DFT results

Formula & Space group & Case & Functional & min. optical phonon freq. at Γ (imag. as negative) [cm⁻¹] \\
\hline
Hf3Si3N8 & R3 & - & SevenNet-l3i5 (machine-learned potential) & 81.51 \\
SrAu5 & P6/mmm & -1.5% uniaxial strain along [0001] & LDA & 37.87 \\